DFT results

compound; space group; case; method; result
Chevrel-phase SrMo6Se8; -; substitutional Cl impurity at the Se site (ClSe) (3-fold site), substitution level 1/16; optPBE-vdW; average DOS within approximately ±0.4 eV of the Fermi level 0.380 states/eV per atom
copper germanium telluride (Cu2GeTe3); Fdd2; -; r²SCAN; average DOS within approximately ±0.4 eV of the Fermi level 0.216 states/eV per atom
MgCo2V2O8; C2/m; substitutional Ge impurity at the vanadium site (Ge_V), substitution level 1/4; GGA-PBEsol; "average DOS within approximately ±0.4 eV of the Fermi level 0.497 states/eV per atom; spin polarization P close to the Fermi level -72.44 %; total magnetization of the cell 12.99 Bohr magnetons; maximum atom-resolved spin moment 2.631 Bohr magnetons"
ScRh6As4; P-6m2; neutral Rh vacancy (4-fold site), 33-atom cell; optPBE-vdW; average DOS within approximately ±0.4 eV of the Fermi level 0.528 states/eV per atom
Sc5SeS4; R-3m; substitutional Cl impurity at the Se site (ClSe), substitution level 1/4; BLYP; average DOS within approximately ±0.4 eV of the Fermi level 0.575 states/eV per atom
TiPt6Ga; P4/mmm; -; vdW-DF3-opt1; average DOS within approximately ±0.4 eV of the Fermi level 0.488 states/eV per atom
La8SiBi5; I-4; neutral O interstitial defect (O_i), supercell of 28 atoms; HSE; average DOS within approximately ±0.4 eV of the Fermi level 0.670 states/eV per atom
titanium disilicide (TiSi2); P3_212; substitutional Li impurity at the Si site (LiSi), substitution level 1/18; HSE03; average DOS within approximately ±0.4 eV of the Fermi level 0.384 states/eV per atom
RhPtSi; F-43m; -; SG4; average DOS within approximately ±0.4 eV of the Fermi level 0.326 states/eV per atom
UPt5; F-43m; -; LDA; "average DOS within approximately ±0.4 eV of the Fermi level 1.366 states/eV per atom; spin polarization P close to the Fermi level 36.68 %; maximum atom-resolved spin moment 0.594 Bohr magnetons"
Ti2Ag; I4/mmm; substitutional Cd impurity at the Ti site (CdTi), 5.56% Cd doping; rMS-RPBEl; average DOS within approximately ±0.4 eV of the Fermi level 0.728 states/eV per atom
TiNbWN3; P-6; -; GGA-PBEsol; average DOS within approximately ±0.4 eV of the Fermi level 0.089 states/eV per atom